Q: What does r2SCAN give for hexagonal LaP(10-12) surface (space group P6₃/mmc, No. 194)?
A: The surface energy is 0.90 J/m2.

Task: estimate the r2SCAN result for trigonal NaIrS₂(10-12) surface (space group P-3m1, No. 164).
Answer: surface energy 0.79 J/m2

Task: estimate the r2SCAN+rVV10 result for orthorhombic CuInTe₂(201) surface (space group P2₁2₁2₁, No. 19) (remark: may be polar).
Answer: surface energy 0.41 J/m2

Q: What does r2SCAN give for the (001) surface of NaSr3SiS3 (space group P-1) (remark: may be polar)?
A: The surface energy is 0.61 J/m2.

Q: What does PBEsol give for hexagonal Hf₇B₁₀N₂(10-15) surface (space group P-6m2, No. 187)?
A: The surface energy is 3.13 J/m2.

Q: What does r2SCAN give for orthorhombic Rb₂CdSn₂S₄(211) surface (space group Iba2, No. 45)?
A: The surface energy is 0.16 J/m2.

Q: What does r2SCAN+rVV10 give for tetragonal Hg₅In₂S₈(112) surface (space group I-4m2, No. 119)?
A: The surface energy is 0.48 J/m2.

Task: estimate the r2SCAN result for tetragonal ordered HfTa₀.₅Nb₀.₅C₂(001) surface (space group I-4m2, No. 119).
Answer: surface energy 1.71 J/m2

Q: What does r2SCAN+rVV10 give for chalcopyrite ZnSnAs₂(101) surface (space group I-42d, No. 122)?
A: The surface energy is 0.80 J/m2.

Task: estimate the r2SCAN result for orthorhombic YAgBr₂Cl₂(100) surface (space group Cmmm, No. 65).
Answer: surface energy 0.07 J/m2

Q: What does r2SCAN give for orthorhombic La₂Ir(102) surface (space group Pnma, No. 62)?
A: The surface energy is 0.59 J/m2.

Q: What does r2SCAN give for tetragonal RbBaCuSnSe₄(110) surface (space group I-4, No. 82)?
A: The surface energy is 0.29 J/m2.